Calculated properties

When an O atom (bonded to 2 In and 1 Ga at 1.83 to 2.22 Å) in amorphous phase of In-Ga-Zn-O with 3:1:2 cation stoichiometry (no defects, quench #2) is calculated with LAK on r2SCAN geometries (remark: such values missed their lab check; a learned potential made the glass), the nuclear quadrupole coupling constant C_Q of ¹⁷O is 4.36 MHz.

When an O atom (bonded to 2 In and 2 Ga at 1.93 to 2.27 Å) in amorphous phase of In-Ga-Zn-O with 4:1:1 cation stoichiometry (no defects, quench #3) is calculated with r2SCAN with semicore states (remark: such values missed their lab check; a learned potential made the glass), the nuclear quadrupole coupling constant C_Q of ¹⁷O is 3.84 MHz.

We ran LAK on r2SCAN geometries on an O atom (bonded to 1 In, 1 Ga and 2 Zn at 1.90 to 2.15 Å) in low-density amorphous InGaZnO₄ (5.24 g/cm³) (no defects, quench #4) (remark: such values missed their lab check; a learned potential made the glass) and found that its nuclear quadrupole coupling constant C_Q of ¹⁷O is -2.39 MHz.

When an O atom (bonded to 4 Ga; 1.89 Å from the defect) at interstitial H (charge +1; as a hydroxyl; nearest metals Ga at 2.3 Å, Ga at 2.4 Å, Ga at 2.5 Å, Ga at 2.7 Å and Ga at 3.1 Å) in amorphous Ga2O3 is calculated with DFT-r2SCAN (remark: such values missed their lab check; a learned potential made the glass), the nuclear quadrupole coupling constant C_Q of ¹⁷O is 2.67 MHz and the electric field gradient asymmetry parameter is 0.79.

When an O atom (bonded to 2 In and 2 Ga at 1.88 to 2.43 Å) in amorphous phase of In-Ga-Zn-O with 2:2:1 cation stoichiometry (no defects, quench #3) is calculated with DFT-r2SCAN (remark: such values missed their lab check; a learned potential made the glass), the nuclear quadrupole coupling constant C_Q of ¹⁷O is 1.25 MHz and the electric field gradient asymmetry parameter is 0.46.

When an O atom (bonded to 3 In and 1 Ga at 1.85 to 2.30 Å) in amorphous phase of In-Ga-Zn-O with 3:1:1 cation stoichiometry (no defects, quench #2) is calculated with HSE06 on r2SCAN geometries (remark: such values missed their lab check; a learned potential made the glass), the nuclear quadrupole coupling constant C_Q of ¹⁷O is 3.41 MHz.

We ran LAK on r2SCAN geometries on an O atom (bonded to 4 Zn at 1.93 to 2.03 Å) in amorphous In-Ga-Zn oxide (In:Ga:Zn = 1:1:4) (defect-free, quenched sample 2) (remark: such values missed their lab check; a learned potential made the glass) and found that its nuclear quadrupole coupling constant C_Q of ¹⁷O is 2.28 MHz.

We ran r2SCAN with semicore states on an O atom (bonded to 1 In and 2 Zn at 1.89 to 2.07 Å) in amorphous In-Ga-Zn oxide (In:Ga:Zn = 2:1:1) (defect-free, quenched sample 7) (remark: such values missed their lab check; a learned potential made the glass) and found that its nuclear quadrupole coupling constant C_Q of ¹⁷O is 2.75 MHz.

We ran HSE06 on r2SCAN geometries on an O atom (bonded to 2 Ga and 1 Zn; 3.30 Å from the defect) at an O vacancy (charge +2; the missing O was bonded to 1 Ga and 3 Zn; nearest metals Ga at 2.5 Å, Zn at 2.6 Å, Zn at 2.7 Å, Zn at 2.8 Å and Ga at 3.6 Å) in amorphous Ga-Zn oxide (Ga:Zn = 1:1) (remark: such values missed their lab check; a learned potential made the glass; includes a lasting rearrangement of the glass; the sign means little, as η is near 1) and found that its nuclear quadrupole coupling constant C_Q of ¹⁷O is -4.75 MHz.

We ran DFT-r2SCAN on an O atom (bonded to 2 In and 1 Ga; 3.79 Å from the defect) at interstitial H (charge +1; as a hydroxyl; nearest metals Zn at 2.4 Å, In at 2.7 Å, In at 2.9 Å, In at 2.9 Å and In at 2.9 Å) in amorphous phase of In-Ga-Zn-O with 5:1:3 cation stoichiometry (remark: such values missed their lab check; a learned potential made the glass; includes a lasting rearrangement of the glass) and found that its nuclear quadrupole coupling constant C_Q of ¹⁷O is 4.93 MHz and its electric field gradient asymmetry parameter is 0.53.

We ran LAK on r2SCAN geometries on an O atom (bonded to 3 In and 1 Zn; 3.11 Å from the defect) at an O vacancy (charge 0; the missing O was bonded to 3 In; nearest metals In at 1.8 Å, In at 1.9 Å, In at 2.5 Å, In at 3.2 Å and Zn at 3.5 Å) in amorphous phase of In-Ga-Zn-O with 2:1:2 cation stoichiometry (remark: such values missed their lab check; a learned potential made the glass) and found that its nuclear quadrupole coupling constant C_Q of ¹⁷O is 1.55 MHz.

When an O atom (neighbours Ga at 1.80 Å (which has 4 O), Ga at 1.88 Å (4 O), In at 2.13 Å (5 O); 1.42 Å from the defect) at an O vacancy (charge +2; the missing O was bonded to 1 In and 2 Ga; nearest metals Ga at 1.7 Å, Ga at 1.9 Å, In at 2.2 Å, In at 3.2 Å and Ga at 3.5 Å) in amorphous oxide of In and Ga in the atomic ratio 1:2 is calculated with HSE06 on r2SCAN geometries (remark: such values missed their lab check; a learned potential made the glass), the nuclear quadrupole coupling constant C_Q of ¹⁷O is 5.96 MHz and the electric field gradient asymmetry parameter is 0.20.

We ran HSE06 on r2SCAN geometries on an O atom (bonded to 4 In at 2.07 to 2.33 Å) in amorphous oxide of In and Ga in the atomic ratio 3:1 (no defects, quench #1) (remark: such values missed their lab check; a learned potential made the glass) and found that its nuclear quadrupole coupling constant C_Q of ¹⁷O is 2.47 MHz.

We ran DFT-r2SCAN on an O atom (bonded to 1 In, 1 Ga and 1 Zn; to 1 In, 1 Ga and 2 Zn without the defect; 3.55 Å from the defect) at interstitial H (charge +1; as a hydroxyl; nearest metals Ga at 2.4 Å, Ga at 2.4 Å, Zn at 2.4 Å, Ga at 2.7 Å and Zn at 2.8 Å) in amorphous phase of In-Ga-Zn-O with 1:2:1 cation stoichiometry (remark: such values missed their lab check; a learned potential made the glass) and found that its nuclear quadrupole coupling constant C_Q of ¹⁷O is 4.32 MHz and its electric field gradient asymmetry parameter is 0.68.

We ran LAK on r2SCAN geometries on an O atom (bonded to 2 In and 2 Zn; 3.54 Å from the defect) at interstitial H (charge +1; as a hydroxyl; nearest metals In at 2.6 Å, In at 2.6 Å, Zn at 2.7 Å, Zn at 2.8 Å and Zn at 3.0 Å) in amorphous oxide of In and Zn in the atomic ratio 2:1 (remark: such values missed their lab check; a learned potential made the glass; includes a lasting rearrangement of the glass) and found that its nuclear quadrupole coupling constant C_Q of ¹⁷O is -0.98 MHz.

We ran LAK on r2SCAN geometries on an O atom (bonded to 2 Ga and 1 Zn; 2.68 Å from the defect) at an O vacancy (charge +2; the missing O was bonded to 3 Ga; nearest metals Ga at 2.4 Å, Ga at 2.5 Å, Ga at 2.6 Å, Ga at 2.8 Å and Zn at 3.0 Å) in amorphous oxide of Ga and Zn in the atomic ratio 2:1 (remark: such values missed their lab check; a learned potential made the glass; includes a lasting rearrangement of the glass) and found that its nuclear quadrupole coupling constant C_Q of ¹⁷O is 5.32 MHz.